| Crystal | Space group | System | Theory | Remark | Transition level above the bulk valence band (+1/0, at the core) [eV] |
|---|---|---|---|---|---|
| Si | Fd-3m | Bi_Si at a Lomer edge dislocation, Burgers vector 1/2⟨110⟩, line along ⟨110⟩, glide plane (001), core structure: 5/7 ring, one defect per 15.4 Å of line | r2SCAN | not checked against measurements; the crystal between the cell's cores is strongly sheared | 0.36 |